Computed values

| Crystal | Space group | Theory | DOS at EF [per eV per atom] |
|---|---|---|---|
| intermetallic Sr2Mg12Ag5 | R-3m | DFT (r2SCAN) | 0.41 |
| PtSnTe4 | P2/m | r2SCAN+rVV10 | 0.23 |